DFT results

revM06 predicts that hexagonal SrNiO3 (P63/mmc) (at 3 GPa) has a strong-absorption onset (α = 10 μm⁻¹) of 5.461 eV, a 589 nm reflectivity of 14.31 %, an index of refraction at 589 nm of 2.217, an extinction coefficient at 589 nm of 0.000, an index of refraction at 193 nm of 2.378 and an extinction coefficient at 193 nm of 1.572. DFT (PBEsol) gives InGa5BAs7 (No. 160) an E_f of -0.14 eV/atom. DFT (r2SCAN) predicts that Tm3PbC (Pm-3m) has a density of electronic states g(E) within roughly 0.2 eV on either side of the Fermi level of 2.348 states/eV per atom, a spin polarization around the Fermi energy of -96.58 % and a largest atomic spin magnetic moment of 1.627 Bohr magnetons. DFT (r2SCAN) gives PbBeZn2S4 (No. 156) (lattice parameters set to PbBeZn2Se4 values) an average electron effective mass of 1.14 m₀.